Formula, Space group, System, Functional, Remark, Result
rubidium scandium sulfide (RbScS2), P6_3/mmc, fixed CsScS2 cell, r2SCAN+D3(BJ)+SOC, -, effective mass of electrons 0.73 m_e
palladium telluride (Pd3Te8), R-3, -, MACE-MPA-0 (machine-learned potential), -, incompressibility 31 GPa
barium nickel trioxide, P6_3mc, (10-10) plane strained biaxially by +1%, DFT (LDA), -, theoretical electronic band gap 0.9 eV
Ga4NP3, P3m1, -, PET-OMat-S+D3(BJ) (machine-learned potential), -, average volume per atom 18 Å^3/atom
Pb2GeSiP4, I-4, on the lattice of Hg2GeSiP4, SCAN+rVV10, -, theoretical electronic band gap 0.0 eV
alpha-tetrathiafulvalene (C6H4S4), P21/c, -, rVV10, -, hole eff. mass (directional harmonic avg.) 2.033 m_e
Hf2Au4Cd3 intermetallic, P-3m1, -, HSEsol, -, average volume per atom 19 Å^3/atom
americium disulfide, P2_1/m, -, DFT (LDA), not the ground state, average DOS within approximately ±0.4 eV of the Fermi level 1.531 states/eV per atom; maximum local spin moment 5.698 μ_B
HfZr3Sb2As2, P3m1, -, DFT-PBEsol, -, incompressibility 118 GPa
KInP2S7, C2, at 1 GPa, DFT (LDA), -, "theoretical direct gap Eg,dir 1.994 eV"
RaSb2O6, P-31m, (0001) plane strained biaxially by +3%, DFT (r2SCAN), -, strain energy Es 22.93 meV/atom; average in-plane stress (tensile positive) 7.362 GPa
CoNiP, P4/nmm, -3% biaxial strain in the (100) plane, DFT (r2SCAN), -, unit-cell parameter c 5.502 Å; mass density 7.957 g cm⁻³; mean nearest-neighbour distance 2.097 Å; shortest Ni–X distance (X in the first shell) 2.183 Å; longest Ni bond length in the first coordination shell 2.376 Å; perpendicular strain ε⊥ along the (100) normal 3.132 %